DFT results

| crystal | symmetry | system | functional | remark | result |
|---|---|---|---|---|---|
| Ti2FePtSb2 | I-42d | Se on Sb's site, in the growth that favours it most | r2SCAN with HSE06 band edges | further charges may be stable | energy of formation for net charge +1 with the electron chemical potential at the VBM 0.89 eV; energy of formation for net charge 0 with the electron chemical potential at the VBM 2.40 eV |
| Cu2HgSnSe3S | Cm | F substitutional on S (F(S)), in the growth environment that most promotes this defect | r2SCAN with HSE06 band edges | further charges may be stable | energy of formation for net charge +1 with the electron chemical potential at the VBM 0.67 eV; energy of formation for net charge -1 with the electron chemical potential at the VBM 2.22 eV |